SmCu4P2 [P42/mnm]; r²SCAN; elastic shear modulus 57 GPa; elastic modulus (E) 148 GPa
ScHf5N6 [C2/m]; r²SCAN; elastic shear modulus 173 GPa; elastic modulus (E) 428 GPa
KWN2 [I-42d]; r²SCAN; elastic shear modulus 18 GPa; elastic modulus (E) 49 GPa
beta-Ag2Se; r²SCAN+rVV10; elastic shear modulus 15 GPa; elastic modulus (E) 42 GPa